Formula, Symmetry, Method, Result, lab value
MgZr, P63/mmc, r2SCAN+rVV10, E_f 0.09 eV atom⁻¹, -
WReCo3Ni3, P-6m2, r²SCAN, largest atomic magnetic moment 1.40 μ_B; saturation magnetic polarisation J_s 0.00 T; absolute value of the spin polarization at E_F 0.0 %; energy of the lowest non-ferromagnetic order relative to the ferromagnetic state -51 meV per magnetic atom, -
zinc aluminum telluride (ZnAl2Te4), I-4, r²SCAN, B_0 35 GPa, -
Bi6Cd3Te2Cl8, C2/m, r2SCAN+rVV10, volume 30.1 A^3/atom, -
rubidium fluoride (RbF), R3m, r²SCAN, clamped-ion permittivity ε_∞ computed with the r2SCAN functional 2.07, "RbF (NaCl type, Fm-3m): electronic permittivity 1.9 (infrared reflectivity oscillator fit)"
ZnNi(CN)2, P-4m2, r²SCAN, E_f 0.24 eV atom⁻¹, -
WMnBe, Cmcm, r²SCAN, magnetic moment per atom 0.00 Bohr magnetons per atom, -
SrCaMnSb2, Cc, r²SCAN, magnetic moment per atom 0.00 Bohr magnetons per atom, -
IrCdIn2, Cmcm, r²SCAN, modulus of rigidity (G) 30 GPa; Young's modulus E 82 GPa, -
KBaTaSe4, P21/m, GGA-PBE, magnetic moment per atom 0.00 Bohr magnetons per atom, -
CsGeH3, P21/m, r²SCAN, E_f -0.21 eV atom⁻¹, -
Pb(OH)2, Cc, r2SCAN+rVV10, E_f -1.10 eV atom⁻¹, Pb(OH)2 (orthorhombic): formation enthalpy -514.6 kJ/mol (298 K)
RbKCrO4, P3m1, r²SCAN, mass loss as O2 in the first decomposition step 2.9 %, -
LiSc2SbO6, P21/c, HSE, computed E_g 5.57 eV, -
CsCa2InBr6, R3, r2SCAN+rVV10, volume 35.2 A^3/atom, -
V2BeB3, P63/mmc, r²SCAN, volume 8.1 A^3/atom, -
actinium(III) sulfide (Ac2S3), P-3m1, r2SCAN+rVV10, density 6.28 g cm⁻³; signed distance to the hull of all other phases (positive above) 59 meV atom⁻¹; cohesion energy 5.88 eV atom⁻¹, "Ac2S3 (bcc, I-43d): density 6.75 g/cm³"
potassium calcium iodide (KCaI3), Cmcm, r2SCAN+rVV10, E_f -1.80 eV atom⁻¹, -
LaSiTe3, P21/c, r2SCAN+rVV10, E_f -1.02 eV atom⁻¹, -
YAlB2O6, C2/c, r²SCAN, B_0 225 GPa, -
In7GeIrO8, F-43m, r²SCAN, magnetic moment per atom 0.00 Bohr magnetons per atom, -
FeRuF6, P21/c, r2SCAN+rVV10, computed E_g 0.39 eV, -
phosphorus trichloride (PCl3), Pnma, r2SCAN+D4, E_f -0.85 eV atom⁻¹, -
CsMgTaO4, P-1, r²SCAN, magnetic moment per atom 0.00 Bohr magnetons per atom, -